According to PBEsol+DMFT, IrCo₈ in #139 (P = 4 GPa) has a long-time d-shell moment in the paramagnet (maximum over sites) of 0.553 Bohr magnetons, a largest instantaneous d-shell moment m_inst of 1.571 Bohr magnetons and an effective mass enhancement of 1.859.
According to PBEsol+DMFT, Zr3NiLiCuAl3 in P-62c (at 6 GPa) has a long-time d-shell moment in the paramagnet (maximum over sites) of 0.000 Bohr magnetons, a largest instantaneous d-shell moment m_inst of 0.995 Bohr magnetons and an effective mass enhancement of 1.010.
At the PBEsol+DMFT level, Ag₈Co in #139 (remark: not the ground state) shows a long-time d-shell moment in the paramagnet (maximum over sites) of 1.818 Bohr magnetons and a largest instantaneous d-shell moment m_inst of 1.920 Bohr magnetons.
According to PBEsol+DMFT, MnRh₂In in #123 ((001)-plane biaxial strain: +2%, cell clamped out of plane) has a long-time d-shell moment in the paramagnet (maximum over sites) of 4.069 Bohr magnetons and a largest instantaneous d-shell moment m_inst of 4.161 Bohr magnetons.
According to PBEsol+DMFT, Ti₂CoNiSi₂ in #160 (under biaxial strain of +2% in the (0001) plane) has a long-time d-shell moment in the paramagnet (maximum over sites) of 0.106 Bohr magnetons, a largest instantaneous d-shell moment m_inst of 1.621 Bohr magnetons and an effective mass enhancement of 1.136.
At the PBEsol+DMFT level, Nb₂SnReSe₈ in #8 (+2.25% [010] uniaxial strain) shows a long-time d-shell moment in the paramagnet (maximum over sites) of 0.168 Bohr magnetons, a largest instantaneous d-shell moment m_inst of 1.707 Bohr magnetons and an effective mass enhancement of 1.094.
At the PBEsol+DMFT level, Sr₂La₂CuAgO₈ in #38 shows a long-time d-shell moment in the paramagnet (maximum over sites) of 0.004 Bohr magnetons and a largest instantaneous d-shell moment m_inst of 0.412 Bohr magnetons.
At the PBEsol+DMFT level, PtNi₄ in #87 (under biaxial strain of +1.6% in the (001) plane) shows a long-time d-shell moment in the paramagnet (maximum over sites) of 0.322 Bohr magnetons, a largest instantaneous d-shell moment m_inst of 1.051 Bohr magnetons and an effective mass enhancement of 2.046.
According to PBEsol+DMFT, TiMnO₄ in #14 ((001)-plane biaxial strain: +2%, cell clamped out of plane) has a long-time d-shell moment in the paramagnet (maximum over sites) of 2.961 Bohr magnetons and a largest instantaneous d-shell moment m_inst of 3.164 Bohr magnetons.
According to PBEsol+DMFT, Ru₈Co in #139 has a long-time d-shell moment in the paramagnet (maximum over sites) of 1.558 Bohr magnetons, a largest instantaneous d-shell moment m_inst of 1.892 Bohr magnetons and an effective mass enhancement of 1.877.
At the PBEsol+DMFT level, CoAg₃Au₃In₅ in #156 shows a long-time d-shell moment in the paramagnet (maximum over sites) of 1.922 Bohr magnetons and a largest instantaneous d-shell moment m_inst of 1.995 Bohr magnetons.
At the PBEsol+DMFT level, Ta₂WVS₈ in #44 (P = 1.5 GPa) shows a long-time d-shell moment in the paramagnet (maximum over sites) of 0.309 Bohr magnetons, a largest instantaneous d-shell moment m_inst of 1.809 Bohr magnetons and an effective mass enhancement of 1.088.
According to PBEsol+DMFT, Nb₅Se₄ in #87 has a long-time d-shell moment in the paramagnet (maximum over sites) of 0.094 Bohr magnetons, a largest instantaneous d-shell moment m_inst of 1.705 Bohr magnetons and an effective mass enhancement of 1.117.
According to PBEsol+DMFT, ReCo₂Si in #225 has a long-time d-shell moment in the paramagnet (maximum over sites) of 0.403 Bohr magnetons, a largest instantaneous d-shell moment m_inst of 1.431 Bohr magnetons and an effective mass enhancement of 1.432.
According to PBEsol+DMFT, Rh21NiPt2 in Immm has a long-time d-shell moment in the paramagnet (maximum over sites) of 0.314 Bohr magnetons, a largest instantaneous d-shell moment m_inst of 1.329 Bohr magnetons and an effective mass enhancement of 1.277.
According to PBEsol+DMFT, Co₇Fe in #44 has a long-time d-shell moment in the paramagnet (maximum over sites) of 1.440 Bohr magnetons, a largest instantaneous d-shell moment m_inst of 2.240 Bohr magnetons and an effective mass enhancement of 2.078.
At the PBEsol+DMFT level, BaFeRhO6 in P312 shows a long-time d-shell moment in the paramagnet (maximum over sites) of 2.358 Bohr magnetons and a largest instantaneous d-shell moment m_inst of 2.780 Bohr magnetons.
At the PBEsol+DMFT level, HfTiMoPd in #99 (under biaxial strain of +2.4% in the (001) plane) shows a long-time d-shell moment in the paramagnet (maximum over sites) of 0.121 Bohr magnetons, a largest instantaneous d-shell moment m_inst of 1.739 Bohr magnetons and an effective mass enhancement of 1.112.
At the PBEsol+DMFT level, ZrTi5AlAs2 in Amm2 shows a long-time d-shell moment in the paramagnet (maximum over sites) of 0.136 Bohr magnetons, a largest instantaneous d-shell moment m_inst of 1.664 Bohr magnetons and an effective mass enhancement of 1.200.
According to PBEsol+DMFT, PdNiIn4 in P4/mmm (on the lattice of PdAuIn4) has a long-time d-shell moment in the paramagnet (maximum over sites) of 0.048 Bohr magnetons, a largest instantaneous d-shell moment m_inst of 0.964 Bohr magnetons and an effective mass enhancement of 1.127.
At the PBEsol+DMFT level, CrAlF6 in P4/mmm (P4/mmm order with 67% unlike pairs) shows a long-time d-shell moment in the paramagnet (maximum over sites) of 2.933 Bohr magnetons and a largest instantaneous d-shell moment m_inst of 3.016 Bohr magnetons.
According to PBEsol+DMFT, Hf₂V₂CN₃ in #65 has a long-time d-shell moment in the paramagnet (maximum over sites) of 0.569 Bohr magnetons, a largest instantaneous d-shell moment m_inst of 1.844 Bohr magnetons and an effective mass enhancement of 1.691.
At the PBEsol+DMFT level, MgRh₄Al₃ in #65 (under biaxial strain of +0.5% in the (001) plane) shows a long-time d-shell moment in the paramagnet (maximum over sites) of 0.029 Bohr magnetons, a largest instantaneous d-shell moment m_inst of 1.090 Bohr magnetons and an effective mass enhancement of 1.075.
At the PBEsol+DMFT level, CoAgAl5 in R3m (on the lattice of CoCuAl5) shows a long-time d-shell moment in the paramagnet (maximum over sites) of 0.319 Bohr magnetons, a largest instantaneous d-shell moment m_inst of 1.391 Bohr magnetons and an effective mass enhancement of 1.380.
At the PBEsol+DMFT level, HfVTi₃S₁₀ in #156 shows a long-time d-shell moment in the paramagnet (maximum over sites) of 0.813 Bohr magnetons, a largest instantaneous d-shell moment m_inst of 1.909 Bohr magnetons and an effective mass enhancement of 1.652.
According to PBEsol+DMFT, In₃Ag₂Co₂Sb₃ in #156 (in the In₃Cu₂Co₂Sb₃ lattice) has a long-time d-shell moment in the paramagnet (maximum over sites) of 0.125 Bohr magnetons, a largest instantaneous d-shell moment m_inst of 1.333 Bohr magnetons and an effective mass enhancement of 1.188.
According to PBEsol+DMFT, PdAu2AgIn2 in R3m has a long-time d-shell moment in the paramagnet (maximum over sites) of 0.000 Bohr magnetons, a largest instantaneous d-shell moment m_inst of 0.647 Bohr magnetons and an effective mass enhancement of 1.007.
At the PBEsol+DMFT level, Heusler MnCo₂Si in #225 (under biaxial strain of +1.2% in the (001) plane) shows a long-time d-shell moment in the paramagnet (maximum over sites) of 3.278 Bohr magnetons and a largest instantaneous d-shell moment m_inst of 3.482 Bohr magnetons.
According to PBEsol+DMFT, ZrV₂S in #63 (in the ZrTi₂S lattice) has a long-time d-shell moment in the paramagnet (maximum over sites) of 0.212 Bohr magnetons, a largest instantaneous d-shell moment m_inst of 1.905 Bohr magnetons and an effective mass enhancement of 1.260.
According to PBEsol+DMFT, Rh₂CoNiAl₄ in #99 has a long-time d-shell moment in the paramagnet (maximum over sites) of 0.305 Bohr magnetons, a largest instantaneous d-shell moment m_inst of 1.352 Bohr magnetons and an effective mass enhancement of 1.374.
At the PBEsol+DMFT level, LaRhNiSnSb in P4/nmm (-1% biaxial strain in the (100) plane) shows a long-time d-shell moment in the paramagnet (maximum over sites) of 0.147 Bohr magnetons, a largest instantaneous d-shell moment m_inst of 1.175 Bohr magnetons and an effective mass enhancement of 1.157.
At the PBEsol+DMFT level, HfFeBC in #129 ((001)-plane biaxial strain: +4.5%, cell clamped out of plane) (remark: not the ground state) shows a long-time d-shell moment in the paramagnet (maximum over sites) of 0.981 Bohr magnetons, a largest instantaneous d-shell moment m_inst of 1.968 Bohr magnetons and an effective mass enhancement of 2.301.